Computed values

face-centered cubic Al(100) covered by tetragonal LaOCl(001) was studied in r2SCAN+rVV10 (remark: this method missed its lab check), where its zero-frequency relative permittivity of the film's bulk crystal in the out-of-plane direction equals 10.5 and its high-frequency relative permittivity ε_∞ of the film's bulk crystal along the interface normal equals 3.95.
Within r2SCAN, a CrPb gate electrode on a-Al₂O₃ (remark: a learned potential made the glass) is found to have a Φ_m,vac (separated metal slab) of 4.004 eV and an unrelaxed work of separation of 0.310 J/m2.
SiC(110) (F-43m) covered by cubic SrCl₂(111) was studied in r2SCAN+rVV10, where its W_sep equals 0.91 J/m2, its shortest interatomic distance across the interface equals 2.25 Å and its interface dipole equals -0.85 eV.
Within r2SCAN+rVV10 with HSE06 band edges, P63/m Nb3Se4(10-10) on Fm-3m CaTe(100) (remark: this method failed a lab check: a barrier's change between two metals on one substrate) is found to have an electron injection barrier of 0.67 eV and a hole injection barrier of 1.36 eV.
Within r2SCAN, the NbRh/β-Ga₂O₃(-201) metal-semiconductor junction is found to have an interfacial energy γ of 0.46 J/m2.
the cubic CsPbBr₃(100)/rhombohedral Ba₂NF(10-14) interface was studied in r2SCAN+rVV10 with HSE06 band edges, where its VBO (CsPbBr₃ − Ba₂NF) equals -0.75 eV.
a GaAs₀.₇₅P₀.₂₅/GaAs heterostructure, strained to GaAs (001) was studied in HSE06+SOC, where its CBO (GaAs − GaAs₀.₇₅P₀.₂₅) equals -0.133 eV, its VBO (GaAs₀.₇₅P₀.₂₅ − GaAs) equals -0.069 eV, its computed band gap E_g of GaAs₀.₇₅P₀.₂₅ equals 1.506 eV and its computed band gap E_g of GaAs equals 1.304 eV.
vacancy-ordered double perovskite Cs₂ZrCl₆(110) covered by monoclinic Ba₂TiO₄(10-1) was studied in r2SCAN+rVV10, where its W_sep equals 0.48 J/m2, its shortest interatomic distance across the interface equals 3.07 Å and its interface dipole equals -0.73 eV.